[RPBE] ordered Na₀.₅Li₀.₅S in P6₃/mmc, hexagonal (remark: doubtful: it includes the strain energy of another functional's geometry): enthalpy of formation = -0.82 eV per atom
[GGA-PBE] AuFeV₂ in P4/mmm, tetragonal (remark: doubtful: it includes the strain energy of another functional's geometry): enthalpy of formation = 0.07 eV per atom
[GGA-PBEsol] LaSn₂ in Cmmm, orthorhombic: enthalpy of formation = -0.74 eV per atom
[PET-MAD-S 1.6 (machine-learned potential)] InGaSeTe in P42/mcm: enthalpy of formation = -0.47 eV per atom
[GGA-PBE] CuScSe₄Zn₂ in I-42m, tetragonal: enthalpy of formation = -0.83 eV per atom
[BLYP] ordered TlGaSe₀.₅Te₁.₅ in Fmm2, orthorhombic (remark: doubtful: it includes the strain energy of another functional's geometry): enthalpy of formation = -0.42 eV per atom
[GGA-PBEsol] LaSi₄Zr₃ in Pm, monoclinic (remark: doubtful: it includes the strain energy of another functional's geometry): enthalpy of formation = -0.83 eV per atom
[GGA-PBEsol] HfWNbC3 in P3m1 (remark: doubtful: it includes the strain energy of another functional's geometry): enthalpy of formation = -0.53 eV per atom
[optB86b-vdW] CuAu-ordered In₀.₅Ga₀.₅Sb (remark: doubtful: it includes the strain energy of another functional's geometry): enthalpy of formation = -0.07 eV per atom
[PBE+D3(BJ)] Al₅GaN₆ in P3m1, trigonal (remark: doubtful: it includes the strain energy of another functional's geometry): enthalpy of formation = -1.25 eV per atom
[GGA-PBE] AlBiIn₂P₂ in P3m1, trigonal: enthalpy of formation = -0.13 eV per atom
[optB88-vdW] Al₂LiPd in Fm-3m, cubic: enthalpy of formation = -0.65 eV per atom